baddeleyite (ZrO2), complex formed by a vacancy on the O sublattice and Al incorporated on the Zr sublattice (V_O–Al_Zr), charge -1, on the O site with 4 Zr at 2.15 to 2.27 Å, atom: Zr with 6 O at 2.07 to 2.30 Å, 2.1 Å from the defect | DFT (r2SCAN) (remark: the vacancy's electrons may be shared out unevenly) | ground-state Bader charge of Zr 2.12 e | shift in the QTAIM atomic charge of Zr from its value in the defect-free crystal -0.54 e